compound	symmetry	system	theory	formation energy [eV]
Sc4RhPd2In	R-3m, #166	neutral Pd on the In site (Pd_In), 32-atom cell, from the pure elements	r²SCAN+rVV10	-0.62